α-quartz silica, defect pair of a substitutional Ge impurity at the Si site and a substitutional C impurity at the Si site, spin magnetic moments of 0 and 1 μB in charge states 0 and -1, respectively
functional: DD-r2SCAN
remark: one charge is never the lowest (negative U); one vibration describes it poorly; such values missed their lab check
Huang–Rhys factor for lattice relaxation after the charge-state change -1 → 0, evaluated in charge state 0: 98
effective vibrational quantum ħΩ at charge 0 along the generalized coordinate Q between charge states 0 and -1: 27 meV
effective vibrational quantum ħΩ at charge -1 along the generalized coordinate Q between charge states 0 and -1: 32 meV
emission bandwidth at 0 K for hole capture by a center of charge -1: 0.72 eV

m-hafnium oxide, defect pair of a H interstitial and a substitutional Nb impurity at the Hf site, N↑ − N↓ equivalent to 1 μB at q = +1 and 0 μB at q = 0, higher-lying local minimum at q = +1
functional: r²SCAN
remark: a lower electronic state was found; one vibration describes it poorly; such values missed their lab check
Huang–Rhys factor for lattice relaxation after the charge-state change 0 → +1, evaluated in charge state +1: 28
effective vibrational quantum ħΩ at charge +1 along the generalized coordinate Q between charge states +1 and 0: 84 meV
Huang–Rhys factor for lattice relaxation after the charge-state change +1 → 0, evaluated in charge state 0: 33
effective vibrational quantum ħΩ at charge 0 along the generalized coordinate Q between charge states +1 and 0: 73 meV

diamond cubic silicon, defect pair of an O interstitial and a substitutional N atom, spin magnetic moments of 0 and 1 μB in charge states +1 and 0, respectively
functional: DD-r2SCAN
remark: one vibration describes it poorly; such values missed their lab check
Huang–Rhys factor for lattice relaxation after the charge-state change 0 → +1, evaluated in charge state +1: 7.6
effective vibrational quantum ħΩ at charge +1 along the generalized coordinate Q between charge states +1 and 0: 29 meV
Huang–Rhys factor for lattice relaxation after the charge-state change +1 → 0, evaluated in charge state 0: 28
effective vibrational quantum ħΩ at charge 0 along the generalized coordinate Q between charge states +1 and 0: 22 meV

ordered Hf0.5Zr0.5O2 [Pc, No. 7], substitutional C impurity at the O site, at an O site coordinated by 1 Hf and 2 Zr (mean distance 2.11 Å), magnetic moment 0 μB in charge state 0 and 1 μB in charge state -1, metastable configuration in charge state -1
functional: HISS
remark: one charge is never the lowest (negative U); a lower electronic state was found; one vibration describes it poorly; from an extrapolated curve; such values missed their lab check
Huang–Rhys factor for lattice relaxation after the charge-state change 0 → -1, evaluated in charge state -1: 87